Formula  Method  Remark  Base-10 logarithm of the per-site forward rate constant in s⁻¹ at 200 °C and unit coverages  Base-10 logarithm of the per-site forward rate constant in s⁻¹ at 300 °C and unit coverages  Base-10 logarithm of the per-site forward rate constant in s⁻¹ at 400 °C and unit coverages  log10 k$_{b}$ (s⁻¹ per site, unit coverages) at 300 °C
surface step Al(C$_{2}$H$_{5}$)$_{3}$* + CuCl* → Al(C$_{2}$H$_{5}$)$_{3}$Cl* + Cu* on the Al/Cu-terminated (101) surface of θ-CuAl$_{2}$  harmonic transition-state theory on rev-vdW-DF2  this method missed its lab check on barriers; the path's real top is probably higher; only an estimate, as no saddle converged  1.4  3.2  4.5  4.6